| Compound | Case | Theory | Remark | Pt 4f7/2 binding energy (referenced to the Fermi level, calibrated to one measured line) [eV] | XPS chemical shift of Pt 4f7/2 from the substrate component [eV] |
|---|---|---|---|---|---|
| pristine platinum (111) substrate | surface Pt atom (bonded to 9 Pt, and to Cl and Ti of the adsorbate; 0.1 Å above the adsorbate-free surface's top heavy atom; one of 2 alike) beside the adsorbed product of the step TiCl4 → TiCl3* + Cl*, coverage 0.94 per nm² | PBEsol ΔSCF on r2SCAN+rVV10 geometries | its lab check passed, but had no case like this; the program warned about the relaxation's electronic state; the product may have lower forms | 70.85 | -0.21 |